Computed values

optB88-vdW//rev-vdW-DF2 gives the reaction CH3CH(CH3)NCH* + O* → CH3CH(CH3)NC* + OH* on Ni(111) (remark: not checked against measurements) a reaction energy (each species adsorbed separately) of 0.00 eV.